DFT results

1. L21 Pd<sub>2</sub>HfAl, (1 0 0) facet, top layer a half-occupied layer of Pd, then HfAl: r2SCAN work function 4.21 eV
2. Ca<sub>9</sub>Bi<sub>3</sub>N<sub>2</sub> (P-3m1), (10-11) facet, top layer Ca<sub>6</sub>N<sub>2</sub>, then Ca: r2SCAN+rVV10 work function 3.28 eV
3. orthorhombic CuS, (0 0 1) facet, top layer CuS, then Cu: r2SCAN work function 5.62 eV
4. Laves phase U<sub>2</sub>Fe<sub>3</sub>Ge, (10-11) facet, top layer U, then UFe: r2SCAN work function 3.22 eV
5. In<sub>6</sub>SbO<sub>12</sub> (R-3), (21-34) facet, top layer InO<sub>3</sub> (out of In<sub>4</sub>SbO<sub>6</sub>), then InO (out of InO<sub>3</sub>), 2 O (out of InO<sub>3</sub>), In<sub>3</sub>SbO<sub>3</sub> (out of In<sub>4</sub>SbO<sub>6</sub>) and InO<sub>3</sub>: r2SCAN work function 6.51 eV
6. LaFeSi<sub>2</sub> (Cmcm), (1 0 0) facet, top layer LaFeSi<sub>2</sub>, then LaFeSi<sub>2</sub>: r2SCAN work function 3.62 eV
7. Sr2RuIrO6 (R-3), (10-11) surface, ending in O over SrO, O and Ru: r2SCAN work function 4.08 eV
8. Cu<sub>8</sub>O<sub>7</sub> (Cm), (0 0 1) facet, top layer O, then O and 4 Cu: r2SCAN work function 5.72 eV
9. YCu<sub>4</sub>Al<sub>8</sub> (I4/mmm), (1 1 0) facet, top layer YCu<sub>2</sub>, then 2 Al: r2SCAN work function 3.38 eV
10. Ti<sub>3</sub>O (P312), (10-10) facet, top layer Ti<sub>6</sub>O<sub>2</sub>, then Ti<sub>6</sub>O<sub>3</sub>: r2SCAN work function 3.13 eV
11. η-carbide W<sub>6</sub>Fe<sub>6</sub>C, (1 1 1) facet, top layer 3 Fe, then Fe: r2SCAN work function 3.86 eV
12. Y<sub>2</sub>FeGa<sub>8</sub> (P4/mmm), (1 0 1) facet, top layer Ga, then Ga and Y: r2SCAN work function 4.10 eV
13. C15 NbCo<sub>2</sub>, (1 1 0) facet, top layer NbCo, then Co: r2SCAN work function 4.12 eV
14. half-Heusler YPdSb, (1 1 1) facet, top layer Y, then Pd: r2SCAN work function 3.17 eV
15. Ca<sub>3</sub>ScAl<sub>8</sub> (R3m), (10-11) facet, top layer a half-occupied layer of Al, then Ca, 3 Al, Ca, Al and Sc: r2SCAN work function 3.38 eV
16. ErCu2Si2 (I4/mmm, no. 139), (1 0 1) surface, terminated by Er over Cu: r2SCAN work function 2.61 eV
17. ZnTi<sub>6</sub>N<sub>4</sub> (Cmcm), (0 0 1) facet, top layer ZnTi, then Ti: r2SCAN work function 4.12 eV
18. SnV<sub>2</sub>O<sub>6</sub> (P-31m), (0001) facet, top layer 3 O, then 2 V: r2SCAN work function 6.67 eV
19. SrCaZnIn (F-43m), (100) surface, ending in ZnIn over SrCa: r2SCAN work function 4.08 eV
20. Sr<sub>2</sub>Mg<sub>17</sub> (P6<sub>3</sub>/mmc), (10-10) facet, top layer a half-occupied layer of Mg, then SrMg<sub>6</sub>: r2SCAN work function 3.51 eV
21. La<sub>3</sub>Co<sub>2</sub>Ga<sub>3</sub> (C2/m), (2 0 -1) facet, top layer a half-occupied layer of La, then LaGa: r2SCAN work function 2.49 eV
22. Ti3CO3 (P21/m), (001) surface, ending in TiO2 over Ti2C: r2SCAN work function 3.59 eV
23. Y<sub>3</sub>Mg<sub>3</sub>Ir<sub>2</sub>Pd (P-62m), (0001) facet, top layer Mg<sub>3</sub>Ir<sub>2</sub>, then Y<sub>3</sub>Pd: r2SCAN work function 3.65 eV
24. MnIr3Al4 (Pmmm), (011) surface, ending in IrAl over IrAl and IrAl: r2SCAN work function 4.21 eV
25. Ba2TeSe5 (Cm), (110) surface, ending in BaSe2 over Te: r2SCAN+rVV10 work function 4.35 eV
26. B2 YIn, (1 0 0) facet, top layer In, then Y: r2SCAN work function 3.96 eV
27. Ba<sub>3</sub>InGaSn<sub>2</sub> (Imm2), (1 0 1) facet, top layer Ba, then Sn, Ba, Sn, Ba and Ga: r2SCAN work function 2.31 eV
28. DyRh2Ge2 (I4/mmm, no. 139), (1 0 3) surface, terminated by Rh over Ge: r2SCAN work function 4.37 eV
29. SrAu2Ge2 (I4/mmm), (001) surface, ending in half a plane of Sr over Ge: r2SCAN work function 2.26 eV
30. NiPt2 (I4/mmm), (101) surface, ending in half a plane of Ni over Pt: r2SCAN work function 4.85 eV
31. Cu3Au-type MnPt<sub>3</sub>, (1 0 0) facet, top layer MnPt, then 2 Pt: r2SCAN work function 4.84 eV
32. Ti<sub>6</sub>In<sub>2</sub>N (P-3m1), (0001) facet, top layer 2 Ti, then TiIn: r2SCAN work function 4.19 eV